H-transfer step from adsorbed Ir(CH2CHCH2)2 to the Ir(111) surface, Ir(CH2CHCH2)2* → Ir(CH2CHCH2)(CH2CHCH)* + H*
functional: rev-vdW-DF2
transition-state net Bader charge of the adsorbate: -0.13 e